Simulation summary

formula & space group & method & remark & result & measured \\
\hline
LuOBr & #129 & r²SCAN+D3(BJ) & - & a 3.745 Å; c-axis lattice parameter 8.330 Å; volumetric mass density 7.702 g/cm3; mean nearest-neighbour distance 2.487 Å; average distance d$_{avg}$ from Lu to the 4 nearest atoms 2.175 Å & a = 3.77, c = 8.387 Å \\
silver indium selenide (AgInSe$_{2}$) & #156 & HSE & doubtful: it includes the strain energy of another functional's geometry & ΔH$_{f}$ -0.45 eV atom⁻¹ & AgInSe2 (I-42d): formation enthalpy = -241.8 kJ/mol, or -0.6265 eV/atom \\
Hf-Mn-Fe-Ru compound Hf$_{2}$MnFeRu$_{4}$ & #139 & DFT-LDA & - & mean density of states in a window of roughly ±0.2 eV centred on E$_{F}$ 0.846 states/eV per atom; spin polarization near E$_{F}$ 4.18 %; maximum spin magnetic moment on a single atom 2.950 Bohr magnetons & - \\
TaRuPt4 & F-43m & MACE-MPA-0 (machine-learned potential) & - & volume per atom 16.3 Å³/atom & - \\